Simulation summary

MACE-MPA-0+D3(BJ) (machine-learned potential) predicts that Hf1 O8 Si2 Sn1 (Immm) has an E_form of -2.74 eV per atom.